[Ir(OH)₃(H₂O)₃]⁺ in aqueous solution, octahedral, doublet; B3LYP-D4/C-PCM with 12 explicit outer waters; mean Ir–O(hydroxido) bond length: 1.966 Å; Ir–water bond distance (avg.): 2.068 Å; mean number of H-bonds donated by the solute to the outer waters: 7.7; average hydrogen-bond number ⟨NHB⟩ (donor: outer waters, acceptor: solute): 4.7